First-principles data

compound, case, functional, C_Q(¹¹⁵In) [MHz], asymmetry parameter of the electric-field-gradient (EFG) tensor, Voronoi spin population of the atom [electrons], N_s↑ − N_s↓ in the atom's PAW sphere [electrons], l = 1 component of the spin population in the atom's PAW sphere [electrons]
cubic indium(III) oxide, "Co dopant on an In site (CoIn), charge +1, spin 1/2, on the In site with 6 O at a mean 2.18 Å, about S6 symmetry, nucleus: In with 6 O at 2.12 to 2.27 Å, 3.3 Å from the atom with the most spin, mean of 6 alike", hybrid DFT (HSE06), 156, 0.79, 0.002, 0.001, 0.001